DFT results

With r2SCAN, we obtain for BaZnCm2O5 (space group I4/mcm) a largest spin magnetic moment in an atom-centered sphere of 6.31 μ_B, an average spin splitting within 1 eV below the valence band maximum of 0.037 eV, a mean spin-splitting energy over the first 1 eV of the unoccupied bands of 0.028 eV and an energy by which the best altermagnetic configuration is favored over the best non-altermagnetic one of 0.0 meV per magnetic atom. Calculations on orthorhombic Ag2GaMgSr (space group #44) with r2SCAN yield a Sr 4d contribution to N(E_F) in states per eV per Sr atom of 0.71, an Ag 4d contribution to N(E_F) in states per eV per Ag atom of 0.052, a Ga 4s contribution to N(E_F) in states per eV per Ga atom of 0.051 and a Ga 4p contribution to N(E_F) in states per eV per Ga atom of 0.97. With r2SCAN, we obtain for Ti6CoSn2 (space group P-62m) a Ti 3d contribution to N(E_F) in states per eV per Ti atom of 0.58, a Co 3d contribution to N(E_F) in states per eV per Co atom of 0.43, a Sn 5s contribution to N(E_F) in states per eV per Sn atom of 0.007 and a Sn 5p contribution to N(E_F) in states per eV per Sn atom of 0.12. Calculations on Sb6O7(SO4)2 (space group Ccc2) with HSE06 yield a calculated smallest valence-to-conduction band separation at the same k-point of 4.60 eV, a calculated band gap with SOC of 4.51 eV and a calculated lowest direct bandgap including spin-orbit interaction of 4.54 eV. With r2SCAN, we obtain for orthorhombic AuMgRhZn (space group #47) a C11 of 168 GPa, a C12 of 124 GPa, a C13 of 110 GPa, a C22 of 213 GPa, a C23 of 101 GPa and a C33 of 208 GPa. Calculations on orthorhombic Ir5PdY6 (space group #71) with r2SCAN yield an Y 4d contribution to N(E_F) in states per eV per Y atom of 0.24, an Ir 5d contribution to N(E_F) in states per eV per Ir atom of 0.35 and a Pd 4d contribution to N(E_F) in states per eV per Pd atom of 0.20. With r2SCAN+rVV10 shifted to the HSE06 gap, we obtain for trigonal Cl6NaRbTc (space group #163) a refractive index n (λ → ∞) of 1.75, an optical permittivity ε_opt of 3.08, a n(589 nm) of 1.81, a Δn (long-wavelength limit) of 0.005, a double refraction for 589 nm light of 0.008 and an Abbe coefficient of 18. Calculations on recoil-free γ-ray resonance absorption by iridium-193 in cubic GaIrPdSc (space group #216) with r2SCAN yield an isomer shift at Ir nuclei with respect to a metallic Ir absorber of 0.49 mm/s and a Mössbauer quadrupole splitting of iridium of 0.00 mm/s.